Calculated properties

Task: estimate the binary-encounter-Bethe (BEB) theory on G0W0 levels//ωB97X-D3(BJ) result for gaseous CH2FI (name: fluoroiodomethane) (remark: not checked against measurements).
Answer: total electron-impact ionization cross section at 100 eV 8.52 Å², total electron-impact ionization cross section at 200 eV 6.70 Å², total electron-impact ionization cross section at 500 eV 3.93 Å² and total electron-impact ionization cross section at 1000 eV 2.39 Å²

Task: estimate the HISS result for an O vacancy near the interface of HfO2/SiO2 on Si(001) (model 2) (1.0 Å into the amorphous SiO2 from interface 3, the second interface of SiO2 with HfO2, at a site bonded to 2 Si) (remark: one site in one model; a metastable level in HSE06; not converged with the cell's size; the same calculation in HSE06 missed its lab check).
Answer: transition level above valence band of Si (+2/+1) 0.41 eV

Q: What does rev-vdW-DF2 give for the fragmentation of adsorbed CH₂NH₂ into CH₂ and NH₂ adspecies on Si-terminated Mo₅Si₃(110) (remark: not checked against measurements)?
A: The reaction energy (each species adsorbed separately) is -0.92 eV.

Q: What does RPBE give for diffusion of the Sc self-interstitial along the Σ3 (112)[1-10] symmetric tilt grain boundary in L12 Al3Sc (remark: not checked against measurements; a path might leave an antisite behind; may depend on the cell's width; the defect's lowest form includes an antisite, and might come apart)?
A: The migration barrier in the easiest direction minus the bulk's is 1.30 eV and the migration barrier in the easiest direction minus the bulk's, plus the segregation energy is -1.71 eV.

Task: estimate the PBE0-D3(BJ)//ωB97X-D3(BJ) result for the reactant-side complex (gas-phase protolysis, Ir(CH₃O)F₅ + CH₃OH → Ir(CH₃O)₂F₄ + HF) (quartet electronic state) (remark: not checked against measurements; strong spin-orbit coupling is left out).
Answer: enthalpy at 298 K relative to the separated reactants -13.3 kJ/mol

Q: What does DFT-PBEsol give for the band of the antisymmetric C-H stretch of CH3 bonded to N (mixed with the C-H stretch of CH3 bonded to N; the 2nd highest in wavenumber of 3 such; 9 modes per cell) at the reacting site after the step Ti(NMe2)4 → Ti(NMe2)3* + NMe2* on bare Ir(111) surface (cell area 1.0 nm²) (remark: such values missed their lab check in r2SCAN+rVV10; the product may have lower forms)?
A: The harmonic wavenumber (intensity-weighted mean) is 2933 cm-1.

Task: estimate the harmonic transition-state theory on r²SCAN+rVV10//rev-vdW-DF2 result for the reaction HCN* → CH* + N* on Si-terminated NbSi2(10-12) precovered with 3.9 Cl per nm² (1.53 nm² cell) (remark: the same calculation in rev-vdW-DF2 missed its lab check on clean surfaces' barriers; the barrier may be far too high, as the path may not begin at the reactant's lowest pose).
Answer: log10 of the forward rate constant in s⁻¹ (200 °C) 0.7, log10 of the forward rate constant in s⁻¹ (300 °C) 3.0, log10 of the forward rate constant in s⁻¹ (400 °C) 4.5 and log10 of the backward rate constant in s⁻¹ (300 °C, per site at unit coverages) -8.8

Q: What does HSE06 ΔSCF on r²SCAN geometries give for an In atom (neighbours O at 2.09, 2.13, 2.18, 2.18 and 2.18 Å; H at 1.87 Å; nearest metal In at 3.13 Å; 1.87 Å from the defect) at an O vacancy with one H 3.7 Å away (charge -1; as H on metal; the missing O was bonded to 3 In; the metals nearest to the vacant site are In at 1.9 Å, In at 2.0 Å, In at 2.4 Å, In at 2.7 Å and Zn at 4.0 Å) in a-In-Zn-O (cation ratio In:Zn = 5:1) (remark: not checked against measurements; a learned potential made the glass; the structure isn't a minimum in HSE06; it may ionize in a larger cell; metals trap two of the electrons, and in HSE06 such forms are almost never as stable as charge +1; without the cell's charged background, about 0.2 eV higher per unit of positive charge)?
A: The core-level In 3d binding-energy shift (relative to its element's mean in the defect-free film) is -0.66 eV.

Task: estimate the rev-vdW-DF2 result for Mo(acac)2 → Mo(acac) + acac (all species adsorbed on Mo(111)) (acac: acetylacetonate) (remark: this method puts whole depositions too far uphill).
Answer: reaction energy (each species adsorbed separately) -0.21 eV

Q: What does DFT-PBEsol give for an isolated Ni adatom at the A step of stepped Ti(0001) (square microfacet)?
A: The distance to the nearest Ti atom (at the step's foot) is 2.35 Å and the magnitude of its Hirshfeld spin moment (at the step's foot) is 0.00 μB.

Q: What does DFT-r2SCAN give for an O atom (bonded to 1 Ga and 2 Zn; to 1 Ga and 3 Zn without the defect; 2.70 Å from the defect) at an O vacancy holding two H (charge 0; as two H on metals; the missing O was bonded to 2 Ga and 1 Zn; nearest metals Ga at 1.8 Å, Zn at 2.0 Å, Ga at 2.8 Å, Zn at 3.2 Å and Zn at 3.3 Å) in a-Ga-Zn-O (cation ratio Ga:Zn = 1:5) (remark: such values missed their lab check; a learned potential made the glass; includes a lasting rearrangement of the glass)?
A: The quadrupole coupling C_Q of ¹⁷O is 4.29 MHz and the field-gradient asymmetry η is 0.33.

Task: estimate the DFT-r2SCAN result for an O atom (neighbours Zn at 2.00 Å (which has 4 O), In at 2.08 Å (5 O), In at 2.23 Å (6 O), In at 2.27 Å (6 O)) in a-In–Ga–Zn–O with cation ratio In:Ga:Zn = 3:2:1 (pristine structure from quench run 7) (remark: not checked against measurements; a learned potential made the glass).
Answer: initial-state O 1s binding-energy shift (relative to its element's mean in the defect-free film) 0.34 eV

Task: estimate the r²SCAN on r²SCAN+rVV10 geometries result for the adsorbed product of the step O-H* + Ti(OiPr)4 → O-Ti(OiPr)3* + iPrOH on hydroxylated monoclinic HfO₂(001) surface (7.6 bridging OH/nm²) (coverage 0.95 × 10¹⁴ cm⁻²) (remark: the product may have lower forms).
Answer: shift of the vacuum level by the adsorbate (relative to the adsorbate-free surface) -0.74 eV

Q: What does rev-vdW-DF2//r²SCAN+rVV10 give for the reaction O-Mn(C5H5)* + HCOOH → O-Mn(O2CH)* + CpH (co-reactant's ligand exchange; following O-H* + MnCp2 → O-Mn(C5H5)* + CpH; the grafted Mn is bonded to one O and one OH of the surface) on α-cristobalite SiO2(101) with 4.9 single silanols per nm² (1.63 nm² cell) (remark: not checked against measurements; the reference surface isn't in its lowest form; the reference surface relaxed to a lower form; the surface rearranged as it relaxed)?
A: The adsorption energy before reaction (negative if bound) is -0.90 eV, the reaction energy (from the separated reactants to the separated products) is -0.45 eV, the reaction energy (from the separated reactants to the separated products, at the best site found) is -0.56 eV, the reaction energy (from the separated reactants to the adsorbed products, before desorption) is -1.06 eV and the desorption energy of the gaseous product is 0.61 eV.

Task: estimate the transition-state theory on RPBE with PBEsol's prefactor result for a single Pt adatom at an A step (with a square microfacet) of Zr(0001) (remark: the same calculation in r2SCAN+rVV10 missed its lab check on barriers; the program warned about an electronic state; the slab's magnetism may be an artefact).
Answer: rate per path of descending the step by a hop (25 °C) 1.2e-06 s⁻¹, rate per path of descending the step by a hop (100 °C) 0.0057 s⁻¹, rate per path of descending the step by a hop (250 °C) 84 s⁻¹ and rate per path of descending the step by a hop (400 °C) 17000 s⁻¹

Q: What does transition-state theory on HSE06-D3(BJ)//r²SCAN+rVV10 give for the reaction H2(g) + CH3* → H* + CH4(g) (exchange with a surface group; the molecule's H atom bonds to the surface group's C atom, and the rest of the molecule stays on the surface) at a surface In atom at the trench's edge on β2(2×4) InAs (001) slab with an otherwise bare surface (H on an adjacent As, 2.96 nm² surface cell) (remark: not checked against measurements)?
A: The log10 of the rate of crossing the barrier in s⁻¹ (from the gas at 1 Torr, per free site, 400 °C) is -6.9, the log10 of the rate of crossing the barrier in s⁻¹ (from the gas at 1 Torr, per free site, 550 °C) is -5.1 and the log10 of the rate of crossing the barrier in s⁻¹ (from the gas at 1 Torr, per free site, 700 °C) is -3.9.